First-principles data

[DFT-PBE] ScLuO3(001) slab [C2/m], 11.7 Å thick film: surface energy σ = 0.93 J/m2